Compound, Symmetry, System, Theory, Remark, Result
WN, Pm-3m, "C trapped at a vacancy of W, C next to 5 W, including the vacancy's formation, C taken from diamond, removed W referred to the pure element", r²SCAN, not checked against measurements, energy of solution ΔE_sol (ZPE not included) 3.19 eV
NiCl2(10-14), -, "reaction Ni(acnac)2* → Ni vacancy + Ni(acnac)2(g) (acnac = 4-iminopent-2-en-2-olate) at a top Ni atom (originally bonded to 5 Cl), simulation cell with a 1.44 nm² cross-section parallel to the surface", rev-vdW-DF2//r2SCAN+rVV10, not checked against measurements, desorption energy of the volatile etch product 1.30 eV
amorphous InGaZnO_x (In/Ga/Zn molar ratio 1/2/1), -, "Ga atom (bonded to 5 O; 3.90 Å from the defect) at an O vacancy (charge +2; the missing O was bonded to 1 In and 3 Ga; nearest metals In at 2.0 Å, Ga at 2.3 Å, Ga at 2.3 Å, Ga at 2.6 Å and Ga at 3.4 Å)", LAK on r2SCAN geometries, such values missed their lab check; a learned potential made the glass; includes a lasting rearrangement of the glass, nuclear quadrupole coupling constant C_Q of ⁷¹Ga 12.4 MHz
interstitial O near the interface of HfO2/SiO2 on Si0.5Ge0.5(001) strained to Si, -, "0.8 Å into the amorphous SiO2 from interface 1, the upper (001) face of Si0.5Ge0.5 against SiO2, bonded to 2 Si at charge 0, bonded to 2 Si at charge -2", HISS, one site in one model; includes a wider rearrangement of the stack; its rebonding leaves an atom further out short of a bond; not converged with the cell's size; its depth differs with its charge; the same calculation in HSE06 missed its lab check, effective correlation energy U_eff at charge state -1 0.46 eV
reaction Ir(cod)(Cp)* → Ir(cyclo[CCH2CH2CHCHCH2CH2CH])(Cp)* + H* on Ir(211) precovered with 7.7 CO per nm², -, "1.82 nm² cell, cod: 1,5-cyclooctadiene", RPBE//rev-vdW-DF2, any barrier to entering the layer is left out, "apparent activation barrier, referenced to the gas-phase reactant 2.22 eV"
α-cristobalite SiO2(101) with 4.9 Si-CH3 per nm², -, "etch step (*O)3Si(CH3) + HF(g) + HF(g) → (*O)2SiF(CH3) + *OH + HF(g) (HF breaking the Si-O back bond, with a second HF as the proton's relay), 1.63 nm² cell", HSE06-D3(BJ)//r2SCAN+rVV10 with a CCSD(T) cluster correction, r2SCAN+rVV10 missed its lab check on barriers; a higher saddle may lie on the way; the saddle covers only a later part of the step; the saddle covers only part of the step, reverse activation barrier with respect to the adsorbed final state 0.12 eV
rutile (O2Ti), -, "Os(Ti) defect, spin-polarized, total moment 1 μB at charge state -1 and 0 μB at charge state -2", HSE06 + one-dimensional multiphonon theory, "the spin is unsure; depends on the cell's size; other routes probably dominate; such values missed their lab check badly, and real capture can be far faster", "direct multiphonon-emission cross section for conduction-band electron capture at 300 K, q = -1 1.5e-17 cm²; direct multiphonon-emission cross section for conduction-band electron capture at 150 K, q = -1 2.2e-17 cm²; direct multiphonon-emission cross section for conduction-band electron capture at 450 K, q = -1 1.1e-17 cm²; direct multiphonon rate coefficient for electron capture at T = 300 K into the defect with initial charge q = -1 1.8e-10 cm³/s; E_σ for electron capture near 300 K, initial charge state q = -1 -0.02 eV"
cubic Y2O3, -, "Mn on Y's site, charge +1, spin 3/2, on the Y site with 6 O at a mean 2.28 Å, about S6 symmetry, nucleus: Mn with 6 O at 1.99 to 2.00 Å, part of the defect and with the most spin", HSE06, not checked against measurements, C_Q(⁵⁵Mn) 10.1 MHz; quadrupole asymmetry parameter 0.00
Zn substituting for Ir at the Σ3 (111)[1-10] symmetric tilt grain boundary in CsCl-type IrAl, -, "substituting on the most open Ir site, one solute atom per 0.62 nm²", r²SCAN, not checked against measurements, energy change on moving the solute from a substitutional site in bulk IrAl to the segregation site -1.21 eV
"amorphous Si2N2O surface with 1.7 NH2/nm², 3.4 OH/nm² and 3.4 NH/nm²", -, "etch step (*N)(*O)2Si(OH) + H2O(g) → (*N)(*O)Si(OH)2 + *OH (H2O breaking the Si-O back bond), reacting Si initially has nearest neighbors O at 1.62, 1.63 and 1.63 Å and N at 1.71 Å and loses its bond to the one at 1.63 Å, 1.18 nm² cell", RPBE//r2SCAN+rVV10, "not checked against measurements; its edge-sharing tetrahedra may be unusually reactive; one patch of a glass that a learned potential made; one site of one small amorphous model; the surface is metastable, as it has a lower form", energy of the product state with respect to the non-interacting reactants 0.79 eV
HfO4Zr, Pc, "Va(O)–Sc(Hf), at an O site coordinated by 2 Hf and 2 Zr (mean distance 2.19 Å), magnetic moment 1 μB in charge state -2 and 0 μB in charge state -3, metastable configuration in charge state -3", DD-r2SCAN, the pair isn't bound at some charges; the host itself traps this carrier about as well, triple acceptor level (2-/3-) above E_v 5.99 eV; triple acceptor level (2-/3-) below E_c 0.35 eV
V_O near the orthorhombic HfO2(100)/amorphous Al2O3 interface, -, "2.1 Å on the HfO2 (orthorhombic) side of interface 2, site bonded to 3 hafnium atoms", r²SCAN, one site in one model; the same calculation in HSE06 missed its lab check, effective correlation energy U_eff at charge state +1 0.40 eV; effective correlation energy U_eff at charge state 0 1.31 eV; effective correlation energy U_eff at charge state -1 -0.18 eV
gas–solid reaction WOF4(g) + CH3OH(g) -> W(s) + CO2(g) + 4 HF(g), -, -, ωB97M-V with measured sublimation enthalpies, this method missed its lab check, "change in enthalpy on reaction, ΔH, at 298 K 1.83 eV"
a Ga vacancy near the interface of SiO2 on the polar faces of GaN, -, "3.3 Å into the GaN from interface 1, the Ga face, (0001), of GaN against SiO2, at a site bonded to 4 N", HSE06, one site in one model; the defect moves or rebonds away from this site; this method missed its lab check, "14N isotropic hyperfine interaction at the main spin-bearing atom, charge state +2 52.1 MHz"
gaseous NiCl2(tmeda), -, name: dichloro(tetramethylethylenediamine)nickel, PBE0-D3(BJ)//ωB97X-D3(BJ), not checked against measurements, vertical ionization potential 8.42 eV; vertical electron affinity 0.41 eV; EA_ad (rearranged anion structure) 0.93 eV; vertical detachment energy (VDE) of the structurally rearranged anion 2.07 eV
bare (-111) surface of monoclinic ZrO2, -, "N atom (bonded to 2 C and Si) of intact adsorbed SiH2(NEt2)2, surface coverage 0.75 nm⁻²", r2SCAN on r2SCAN+rVV10 geometries, -, "ground-state QTAIM charge of N -1.54 e; atoms-in-molecules (AIM) charge on N with the core vacancy present and its charge counted -1.32 e; ΔN_Bader of the adsorbate (core-hole state minus ground state, overestimates charge transfer) 0.16"